[MACE-MPA-0 (machine-learned potential)] tetragonal In₇Ir₂Ca [I4/mmm]: formation energy from the elements = -0.3 eV/atom